r2SCAN+D3(BJ) run on Br5 Cl1 Hf1 Zr1 in Cm finished: average bond length from Zr to its 8 closest atoms = 2.781 angstrom, average bond length from Hf to its 8 closest atoms = 2.755 angstrom
r2SCAN run on Co6 Sc3 Ti2 Zr1 in Cmmm (remark: doubtful) finished: average bond length from Zr to its 8 closest atoms = 2.654 angstrom
PBEsol run on Ga4 La2 Lu3 Zr1 in C222 finished: average bond length from Zr to its 8 closest atoms = 2.996 angstrom
r2SCAN+D3(BJ) run on zirconium tritelluride in P2₁/m finished: average bond length from Zr to its 8 closest atoms = 3.010 angstrom